DFT results

Crystal & Case & Theory & Remark & Result \\
\hline
Si(110)-Cl surface & reaction GeCl2(g) + Cl* → GeCl3* (insertion in a surface bond) at a surface Si atom, 1.25 nm² surface cell & r²SCAN+rVV10 & includes the strain of a crowded layer & Ge-Si bond length of the newly formed bond in the product 2.66 angstrom; Ge-Cl bond length of the newly formed bond in the product 2.15 angstrom \\
H-covered Si0.5Ge0.5(001)-2×1, strained to the lattice of Si (−2.0%) & reaction GeH4(g) + H* → GeH3* + H2(g) (exchange with a surface group; the molecule's Ge atom gives one of its own H atoms to the leaving group, and takes the surface's) at a surface Si atom, 2.36 nm² cell & r²SCAN+rVV10 & one random arrangement of the alloy & Ge-Si bond length of the newly formed bond in the product 2.37 angstrom; Ge-H bond length of the newly formed bond in the product 1.53 angstrom \\